Crystal & Space group & Theory & Remark & Magnetization M [μB per atom] \\
\hline
BaUO$_{4}$ & Pbcm & r2SCAN+rVV10 & - & 0.00 \\
Pr$_{2}$Ti$_{3}$O$_{9}$ & C2 & r²SCAN & 4f moments left out & 0.00 \\
Zr$_{2}$Si$_{3}$As & Cmcm & r²SCAN & - & 0.00 \\
GaHfSe$_{3}$ & P$\bar{3}$m1 & r2SCAN+rVV10 & - & 0.00 \\
GeCl$_{2}$ & P$\bar{3}$m1 & r2SCAN+rVV10 & - & 0.00 \\
BeNiP$_{2}$O$_{7}$ & C2 & r2SCAN+U & - & 0.00 \\
Mg$_{7}$Cd$_{2}$O$_{9}$ & Immm & r²SCAN & - & 0.00 \\
La$_{3}$MgAlS$_{7}$ & P6$_{3}$ & r2SCAN+rVV10 & - & 0.00 \\
Zr6CuAu2 & P-62m & r²SCAN & - & 0.00 \\
Sr2CoNbO6 & Fm-3m & r²SCAN & - & 0.00 \\
CsKAgTeBr & Cmc2$_{1}$ & r2SCAN+rVV10 & - & 0.00 \\
Hg$_{3}$Zn$_{3}$Se$_{4}$S$_{2}$ & Fdd2 & r2SCAN+rVV10 & - & 0.00 \\
Li$_{3}$As$_{4}$O$_{12}$ & C2/m & r2SCAN+rVV10 & the magnetic order is undecided & 0.05 \\
LiCa$_{6}$Cu$_{22}$ & Fm$\bar{3}$m & r²SCAN & - & 0.00 \\
Cs$_{16}$Li$_{16}$Co$_{7}$O$_{27}$(BO$_{3}$)(O$_{2}$) & P1 & r2SCAN+U & the magnetic order is undecided & 0.08 \\
NaAgGa2O4 & P21 & HSE & - & 0.00 \\
TlBa$_{6}$TiRu$_{4}$O$_{18}$ & P$\bar{3}$m1 & r2SCAN+rVV10 & the magnetic order is undecided & 0.00 \\
MoO3 & Pmc21 & r²SCAN & - & 0.00 \\
Nb2MoCN2 & No. 38 & GGA-PBEsol & - & 0.00 \\
KAg2SbS4 & I-42m & r2SCAN+rVV10 & - & 0.00 \\
CaBi$_{6}$S$_{9}$ & P$\bar{3}$1m & r2SCAN+rVV10 & - & 0.00 \\
Sr$_{4}$Ga$_{6}$O$_{13}$ & I$\bar{4}$3m & HSE & - & 0.00 \\
Rb3As2Cl9 & P-3m1 & r2SCAN+rVV10 & - & 0.00 \\
Tl$_{2}$ZrO$_{5}$ & Pnma & r²SCAN & - & 0.00 \\
MgTiGe3O9 & No. 148 & r²SCAN & - & 0.00 \\
Co$_{2}$(SeO$_{3}$)(TeO$_{3}$) & R3 & r2SCAN+U+rVV10 & - & 0.00 \\
ThBe$_{13}$ & Fm$\bar{3}$c & r²SCAN & - & 0.00 \\
Cs$_{5}$Ge$_{3}$ & P$\bar{4}$b2 & r²SCAN & the magnetic order is undecided & 0.02 \\
MnTa$_{3}$S$_{6}$ & P6$_{3}$22 & r2SCAN+rVV10 & - & 0.43 \\
CdGe$_{3}$O$_{7}$ & P$\bar{1}$ & r²SCAN & - & 0.00 \\
Ba$_{20}$OTe$_{19}$ & Cc & r2SCAN+rVV10 & - & 0.00 \\
HgInAsSe & R3m & r2SCAN+rVV10 & - & 0.00 \\